Calculated properties

[r2SCAN ΔSCF on r2SCAN+rVV10 geometries] β-Si3N4(0001) with 6.0 NH2 and 6.0 NH per nm², N atom (in C6H18N3Si; bonded to 2 C and Si; one of 3 alike) of the adsorbed product of the step N-H* + SiH(NMe2)3 → N-Si(NMe2)3* + H2, coverage 0.67 per nm² (remark: not checked against measurements; the product may have lower forms): ΔBE(N 1s) vs. N bonded to 2 C and Si in SiH(NMe2)3(g) = -1.20 eV, N 1s BE shift (initial-state only, vs. N bound to 2 C and Si in (Me2N)3SiH gas) = -0.32 eV, screening part of the nitrogen 1s chemical shift, ref. N bound to 2 C and Si in gaseous 3DMAS = -0.88 eV
[HISS] wurtzite ZnO, Ru_Zn defect, spin-polarized, total moment 5 μB at charge state +1 and 4 μB at charge state 0 (remark: such barriers missed their lab check, and real ones can be far lower): classical electron-capture energy barrier from the crossing of the configuration-coordinate curves, initial charge +1 = 0.00 eV, Marcus barrier for electron capture in charge state +1 = 0.00 eV, classical hole capture barrier at charge 0 from the configuration coordinate diagram = 0.81 eV, Marcus-theory energy barrier to hole capture, initial charge 0 = 0.75 eV
[RPBE//rev-vdW-DF2] bond-breaking step CH3CH2OH* → CH2CH2OH* + H* on fluorine-precovered ruthenium (0001), 11.8 F nm⁻², surface cell area 1.02 nm² (remark: the barrier may be too high, as the path starts above the reactants' lowest state; any barrier to entering the layer is left out): apparent activation energy relative to the gas-phase reactant = 1.78 eV
[r2SCAN-D4/SMD//B3LYP-D4] aqueous Si(OH)2F-OSiH3 + F⁻ reaction (Si–O cleavage, SiO2 cluster model), 1 M etchant, no further explicit water, associative path (remark: this method missed its lab check; the change with temperature is unreliable; with so few waters the barrier may be far off): log10 of the pseudo-first-order Eyring rate constant per bond in s⁻¹ at 80 °C and 1 mol/L etchant = 3.4
[r2SCAN on r2SCAN+rVV10 geometries] bare (111)-oriented platinum surface, O atom (bonded to Mo) of intact adsorbed MoO2Cl2, adsorbed at a surface density of 0.94 × 10¹⁴ per cm² (remark: partly dissociated, with a bond stretched by over 18%): O Bader charge (ground state) = -0.74 e, O Bader charge (core-hole state, incl. hole charge) = -0.56 e, increase in the adsorbate's Bader electron population with the core hole (an overestimate of the charge transfer) = 0.87
[HSE] V_O–F complex near the Al2SiO5/GaN(0001) interface, Al2SiO5/GaN interface #1 (Ga-polar, (0001)), 0.8 Å on the amorphous Al2SiO5 side (remark: one site in one model; a lower structure may be missing; not checked against measurements): F dissociation energy to an interstitial site 2.7 Å into a-Al2SiO5, E_F at the GaN VBM (positive if bound) = 1.96 eV, E_b (>0 bound) vs. interstitial F at 2.7 Å in a-Al2SiO5, E_F at mid-gap of GaN = 1.96 eV
[optB88-vdW//rev-vdW-DF2] reaction Cu(hfac)2* → Cu(CF3C(O)CC(CF3)O)(hfac)* + H* on Al-terminated θ-CuAl2(001) precovered with 1.6 CH3CH(CH2)CH3 per nm², 1.83 nm² cell, hfac: hexafluoroacetylacetonate (remark: the same calculation in rev-vdW-DF2 missed its lab check on clean surfaces' barriers; the layer has a lower arrangement that the search missed; the surface itself rearranges; the layer rearranges into a lower form than its reference): apparent activation energy relative to the gas-phase reactant = -4.52 eV, E_TS(covered) − E_TS(clean), both relative to the gas phase = -0.06 eV
[DD-r2SCAN + one-dimensional multiphonon theory with HSE06 coupling] zinc-blende InP in F-43m, No. 216, As_In defect, spin-polarized, total moment 1 μB at charge state +1 and 0 μB at charge state 0 (remark: from an extrapolated curve; such values missed their lab check badly, and real capture can be far faster): σ_n (direct multiphonon, 300 K, q = +1) = 2.1e-15 cm²